First-principles data

CaTaO2N (Pmc21) | DFT-r2SCAN | strongest Raman line: 106 cm-1 | strongest Raman line percent of area: 22 | strongest Raman line efficiency: 2600 ×10⁻⁹ per cm per sr | total Raman efficiency: 11000 ×10⁻⁹ per cm per sr | mean electronic permittivity: 6.09
BaNiRu$_2$O$_8$ (C2/m) | r2SCAN+U (remark: has imaginary modes; without LO-TO splitting) | highest zone-center phonon frequency: 856 cm-1
Sr$_4$(CN$_2$)N$_2$ (Pnma), n-type carriers | HSE06 with spin–orbit coupling | highest power factor over relaxation time (300 K): 2.7 ×10¹⁰ W/(m K² s) | highest power factor over relaxation time (600 K): 7.4 ×10¹⁰ W/(m K² s) | highest power factor over relaxation time (900 K): 12 ×10¹⁰ W/(m K² s)
CaAl$_2$O$_4$ (monocalcium aluminate) (P2$_1$/m), for T = 300 K | DFT-r2SCAN | lattice thermal conductivity: 17 W/(m K) | isotopically pure lattice thermal conductivity: 17 W/(m K) | lattice thermal conductivity in 100 nm grains: 11 W/(m K) | lattice thermal diffusivity: 6.0 mm²/s | isochoric heat capacity: 2.76 MJ/(m³ K) | heat capacity weighted anharmonic linewidth percent of frequency: 1.1
AgCuScF$_6$ (C2/c), for T = 300 K | DFT-r2SCAN | lattice thermal conductivity within one 100 nm grain (a): 1.1 W/(m K) | lattice thermal conductivity within one 100 nm grain (b): 1.2 W/(m K) | lattice thermal conductivity within one 100 nm grain (c): 0.68 W/(m K)
MgBeO$_2$ (Pna2$_1$) | DFT-r2SCAN | refractive indices for light polarised (along a): 1.697 | refractive indices for light polarised (along b): 1.694 | refractive indices for light polarised (along c): 1.706
MgCdS$_2$ (P$\bar{4}$m2) | DFT-r2SCAN (remark: signs depend on the cell's orientation) | second-harmonic coefficient (d31): -6.34 pm/V
Ag$_2$Bi$_2$O$_2$SeS (P4mm), n-type carriers | HSE06 with spin–orbit coupling | Seebeck coefficient at 600 K (doping 1e+18 per cm³): -422 μV/K | Seebeck coefficient at 600 K (doping 1e+19 per cm³): -234 μV/K | Seebeck coefficient at 600 K (doping 1e+20 per cm³): -100 μV/K
stannite Cu2CoSiS4, absolute temperature 600 K | DFT-r2SCAN | frequency below which heat is carried in 100 nm grains (50%): 54 cm-1 | frequency below which heat is carried in 100 nm grains (90%): 118 cm-1
Ag$_2$BeGeO$_4$ (I$\bar{4}$), n-type carriers | HSE06 with spin–orbit coupling | highest power factor over relaxation time (300 K): 2.4 ×10¹⁰ W/(m K² s) | highest power factor over relaxation time (600 K): 6.8 ×10¹⁰ W/(m K² s) | highest power factor over relaxation time (900 K): 12 ×10¹⁰ W/(m K² s)
MnN$_2$Se$_2$ (C2/m) | r2SCAN+rVV10 (remark: without LO-TO splitting) | highest zone-center phonon frequency: 2398 cm-1
Sr4Al6MoO16 (I-4m2) | DFT-HSE06 | electronic permittivity: 2.57 | refractive index: 1.60 | birefringence: 0.006 | reflectance below the gap: 0.054 | electronic polarisability: 34.9 Å³ per formula unit